Computed values

harmonic transition-state theory on rev-vdW-DF2 predicts that breakdown of CH<sub>3</sub>C(O)NC already adsorbed on ruthenium (0001) into CH<sub>3</sub>CO* and CN* (remark: this method missed its lab check on barriers) has a log10 of the forward rate coefficient in s⁻¹ at 200 °C of 3.5, a log10 of the forward rate coefficient in s⁻¹ at 300 °C of 5.1, a log10 of the forward rate coefficient in s⁻¹ at 400 °C of 6.3 and a log10 of the site-normalized backward rate constant in s⁻¹ at unit coverages, 300 °C of 4.3.